DFT results

HSE06 gives an In vacancy near the interface of Al$_2$O$_3$ on an In-terminated InP(001) surface (0.2 Å into the InP from interface 1, the upper cation-terminated (001) face of InP against Al2O3, at a site bonded to 3 O + 2 P) (remark: one site in one model; a metastable level; the defect moves or rebonds away from this site; includes a wider rearrangement of the stack; this method missed its lab check) a +2/+1 CTL relative to the InP VBM of 0.02 eV, an E$_c$ − E(+2/+1), InP of 1.30 eV, a trap energy E$_T$ − E$_V$ for the +2/+1 transition, with respect to the a-Al$_2$O$_3$ valence band of 1.73 eV and an E$_c$ − E(+2/+1), amorphous Al$_2$O$_3$ of 3.70 eV. TASK predicts that a single O vacancy near where HfO$_2$ meets the In-terminated (001) face of InP (0.3 Å into the amorphous HfO2 from interface 1, the upper cation-terminated (001) face of InP against HfO2, at a site bonded to 1 Hf + 2 In) (remark: one site in one model; a metastable level in HSE06; includes a wider rearrangement of the stack; the same calculation in HSE06 missed its lab check) has a +1/0 CTL relative to the InP VBM of 0.96 eV.